DFT results

Compound	Symmetry	System	Functional	Result
Si8Ge3Sn5	P1, triclinic	Pb-on-Si substitution (site 5 of 8), site fraction 1/16	DFT-r2SCAN	unit-cell edge length a 4.163 angstrom; unit-cell parameter b 9.294 angstrom; lattice parameter c 10.97 angstrom; doped-site bond distance d_avg, averaged over the 4 nearest neighbours 2.634 angstrom; ΔV/V (per-atom volumes) 2.458 %
SrAg3Ga2	C2/m	-	DFT-r2SCAN	unit-cell edge length a 16.55 angstrom; unit-cell parameter b 4.348 angstrom; lattice parameter c 7.907 angstrom; density 7.123 g/cm^3; average nearest-neighbour interatomic distance 2.719 angstrom; conventional unit cell angle β 115.5 degrees
In3B2As4Sb	P1, triclinic	S-on-As substitution (site 2 of 4), site fraction 1/16	DFT-r2SCAN	unit-cell edge length a 3.967 angstrom; unit-cell parameter b 5.618 angstrom; lattice parameter c 10.76 angstrom; doped-site bond distance d_avg, averaged over the 4 nearest neighbours 2.597 angstrom; ΔV/V (per-atom volumes) -0.190 %
Pd2In3	P-3m1	Hf substituting for Pd, 1 in 12	DFT-r2SCAN	unit-cell edge length a 4.605 angstrom; lattice parameter c 5.571 angstrom; doped-site bond distance d_avg, averaged over the 11 nearest neighbours 2.949 angstrom; ΔV/V (per-atom volumes) 2.542 %